First-principles data

crystal; symmetry; case; functional; mean outward relaxation of the nearest neighbours around the defect [Å]; largest atomic shift in the host crystal [Å]
griceite (lithium fluoride); -; neutral vacant lithium site, simulation box of 32 atoms; PBEsol; 0.092; 0.092
N4NaScZn4; #10; neutral vacant nitrogen site (next to 1 Na, 2 Sc and 4 Zn), simulation box of 30 atoms; PBEsol; -0.015; 0.258